| crystal | system | method | remark | E_ads (negative for stable adsorption) [eV] |
|---|---|---|---|---|
| HCl on Si(100)-(2×1) bearing an OH–H pair on every dimer in the same-side (non-alternating) arrangement along the row | 0.85 intact molecules per nm² | r2SCAN+rVV10 | not checked against measurements | -0.53 |
| SiH2 adsorbed on hydroxylated α-cristobalite SiO2(101) with 4.9 single Si–OH groups per nm² | 0.61 intact molecules per nm² | HSE06-D3//r2SCAN+rVV10 | the same calculation in r2SCAN+rVV10 missed its lab check; at best metastable, as a reacted form is lower in r2SCAN+rVV10 | -1.31 |
| SiMe2(NMe2)2 adsorbed on hydroxylated α-Al2O3(0001), with 15.3 bridging OH per nm² | 0.73 intact molecules per nm² | HSE06-D3//r2SCAN+rVV10 | not checked against measurements | -0.91 |